compound & space group & system & method & result \\
\hline
HfSeTe & P3m1 & +2.4% uniaxial strain along [11-20] & HSE06+D3(BJ) & average DOS within approximately ±0.2 eV of the Fermi level 0.140 states/eV per atom; energy relative to the unstrained structure 3.983 meV atom⁻¹; axial stress under uniaxial loading (tensile positive) 2.207 GPa \\
Ge2GaSbSe5 & R3m & - & optB86b-vdW & average DOS within approximately ±0.2 eV of the Fermi level 0.257 states/eV per atom \\